Calculated properties

compound & space group & case & theory & remark & result \\
\hline
bare a-Al$_2$O$_3$ & - & F atom (bonded to Al of the surface) of reacted WF6 (split into F5W (on Al and O) and F (on Al)), adsorbate coverage of 0.90 per nm² & PBEsol ΔSCF on r²SCAN+rVV10 geometries & not checked against measurements; one small patch, and a learned potential made the glass; other products may be lower & chemical shift ΔE$_b$ of the fluorine 1s binding energy relative to fluorine bonded to tungsten in WF$_6$ vapour -2.83 eV \\
monoclinic HfO2 & P21/c & Ti on Hf's site next to interstitial F, charge -1, atom: F with 3 Hf at 2.18 to 2.35 Å and 6 O at 2.26 to 2.59 Å, part of the defect & PBEsol ΔSCF on r²SCAN geometries & such values missed their lab check, which had only other elements & F 1s core-level shift with respect to F_O in the +1 charge state -1.95 eV \\
TiN(111), with a full layer of NH in the places of the next N & - & F atom (bonded to Ti of the surface; accepting an H bond from N; one of 2 alike) of reacted SF6 (split into F4S (with no bond to the surface) and 2 × F (on Ti)), coverage 1.08 per nm² & r²SCAN ΔSCF on r²SCAN+rVV10 geometries & not checked against measurements; an idealized termination; other products may be lower & F 1s binding energy shift relative to F bonded to S in gas-phase SF$_6$ (work function of the adsorbate-free surface added) -8.39 eV; F 1s BE shift, initial-state part (adsorbate-free surface WF added, reference: F bonded to S in gas-phase SF$_6$) -5.13 eV; F 1s BE shift due to final-state effects, referenced to F bound to S in SF$_6$ vapor (WF of the adsorbate-free surface added to the BE) -3.26 eV \\
hydroxylated monoclinic ZrO$_2$(-111) surface (4.5 bridging OH/nm²) & - & F atom (bonded to C; one of 6 alike) of intact adsorbed hexafluoroacetylacetone (enol), adsorbate coverage of 0.75 per nm² & HSE06 ΔSCF on r²SCAN+rVV10 geometries & not checked against measurements; at best metastable, as a reacted form is lower; a bond of the surface opens & F 1s binding energy shift with respect to F bonded to C in Hhfac vapor, average of 6 like atoms -1.68 eV \\